Simulation summary

Q: What does r2SCAN+rVV10 give for BaBi2S2Tl2 in No. 166?
A: The volume is 33 Å³ per atom.

Q: What does r²SCAN give for CsMoO4Tl in No. 82?
A: The ΔH_f is -1.9 eV per atom.